| crystal | symmetry | theory | result |
|---|---|---|---|
| KV(SO4)2 | C2/m, monoclinic | r²SCAN+U shifted to the HSE06 gap | RI (long-wavelength limit) 1.63; optical dielectric constant 2.67; optical constant n at 589 nm 1.65; birefringence in the long-wavelength limit 0.051; birefringence (λ = 589 nm) 0.061; V_d 42 |
| indium thorium tin telluride (In2ThSnTe4) | P2/m, monoclinic | r²SCAN+rVV10 shifted to the HSE06 gap | RI (long-wavelength limit) 3.91; optical dielectric constant 15.3; optical constant n at 589 nm 4.64; birefringence in the long-wavelength limit 0.195; birefringence (λ = 589 nm) 0.828; photon energy at which the direct absorption coefficient reaches 1 μm⁻¹ 1.20 eV |
| MgZr2O5 | Cmcm | r²SCAN shifted to the HSE06 gap | RI (long-wavelength limit) 1.89; optical dielectric constant 3.56; optical constant n at 589 nm 1.92; birefringence in the long-wavelength limit 0.062; birefringence (λ = 589 nm) 0.066; V_d 43 |
| barium lead gallium oxide (BaPbGa4O8) | Imm2, orthorhombic | r²SCAN shifted to the HSE06 gap | RI (long-wavelength limit) 1.89; optical dielectric constant 3.56; optical constant n at 589 nm 1.93; birefringence in the long-wavelength limit 0.025; birefringence (λ = 589 nm) 0.026; V_d 30 |
| ScPoBr | Pmmn, orthorhombic | r²SCAN+rVV10 shifted to the HSE06 gap | RI (long-wavelength limit) 2.86; optical dielectric constant 8.20; optical constant n at 589 nm 3.46; birefringence in the long-wavelength limit 0.606; birefringence (λ = 589 nm) 0.965; photon energy at which the direct absorption coefficient reaches 1 μm⁻¹ 1.38 eV |
| C26H14Cl2N2O4 | P-1 | r²SCAN+rVV10 shifted to the HSE06 gap | RI (long-wavelength limit) 2.10; optical dielectric constant 4.42; optical constant n at 589 nm 2.15; birefringence in the long-wavelength limit 1.051; birefringence (λ = 589 nm) 1.834; photon energy at which the direct absorption coefficient reaches 1 μm⁻¹ 1.79 eV |
| Cs2PbBr2F2 | I4/mmm, tetragonal | r²SCAN shifted to the HSE06 gap+SOC | RI (long-wavelength limit) 1.82; optical dielectric constant 3.31; optical constant n at 589 nm 1.88; birefringence in the long-wavelength limit 0.191; birefringence (λ = 589 nm) 0.233; V_d 18 |
| cesium magnesium zinc phosphide (CsMg2Zn2P3) | Pmmm, orthorhombic | r²SCAN shifted to the HSE06 gap | RI (long-wavelength limit) 2.74; optical dielectric constant 7.48; optical constant n at 589 nm 3.11; birefringence in the long-wavelength limit 0.050; birefringence (λ = 589 nm) 0.125; photon energy at which the direct absorption coefficient reaches 1 μm⁻¹ 1.93 eV |
| indium titanium oxide (In2Ti2O7) | C2/m, monoclinic | r²SCAN shifted to the HSE06 gap | RI (long-wavelength limit) 1.98; optical dielectric constant 3.91; optical constant n at 589 nm 2.02; birefringence in the long-wavelength limit 0.058; birefringence (λ = 589 nm) 0.066; V_d 29 |
| cesium neptunium oxide (CsNp3O9) | P6/mmm, hexagonal | r²SCAN shifted to the HSE06 gap | RI (long-wavelength limit) 2.20; optical dielectric constant 4.82; optical constant n at 589 nm 2.34; birefringence in the long-wavelength limit 0.074; birefringence (λ = 589 nm) 0.148; photon energy at which the direct absorption coefficient reaches 1 μm⁻¹ 2.46 eV |
| ordered Mg0.125Cd0.875O | P3m1, trigonal | r²SCAN shifted to the HSE06 gap | RI (long-wavelength limit) 2.14; optical dielectric constant 4.59; optical constant n at 589 nm 2.22; birefringence in the long-wavelength limit 0.022; birefringence (λ = 589 nm) 0.130; photon energy at which the direct absorption coefficient reaches 1 μm⁻¹ 1.46 eV |
| TlHgSbS3 | P21/m | r²SCAN+rVV10 shifted to the HSE06 gap | RI (long-wavelength limit) 3.15; optical dielectric constant 9.93; optical constant n at 589 nm 3.97; birefringence in the long-wavelength limit 0.560; birefringence (λ = 589 nm) 1.199; photon energy at which the direct absorption coefficient reaches 1 μm⁻¹ 1.93 eV |
| lead titanium oxide (PbTi2O6) | C2/m, monoclinic | r²SCAN shifted to the HSE06 gap | RI (long-wavelength limit) 2.39; optical dielectric constant 5.72; optical constant n at 589 nm 2.56; birefringence in the long-wavelength limit 0.135; birefringence (λ = 589 nm) 0.167; photon energy at which the direct absorption coefficient reaches 1 μm⁻¹ 2.68 eV |
| sodium scandium indium selenide (Na3Sc2InSe6) | C2/m, monoclinic | r²SCAN shifted to the HSE06 gap | RI (long-wavelength limit) 2.54; optical dielectric constant 6.46; optical constant n at 589 nm 2.85; birefringence in the long-wavelength limit 0.221; birefringence (λ = 589 nm) 0.421; photon energy at which the direct absorption coefficient reaches 1 μm⁻¹ 2.39 eV |
| Ba2Fe2P2N | C2/m, monoclinic | r²SCAN shifted to the HSE06 gap | RI (long-wavelength limit) 3.46; optical dielectric constant 12.0; optical constant n at 589 nm 3.80; birefringence in the long-wavelength limit 0.551; birefringence (λ = 589 nm) 1.242; photon energy at which the direct absorption coefficient reaches 1 μm⁻¹ 1.32 eV |
| LiCaAs | Pnma | r²SCAN shifted to the HSE06 gap | RI (long-wavelength limit) 2.78; optical dielectric constant 7.72; optical constant n at 589 nm 3.19; birefringence in the long-wavelength limit 0.035; birefringence (λ = 589 nm) 0.056; photon energy at which the direct absorption coefficient reaches 1 μm⁻¹ 2.37 eV |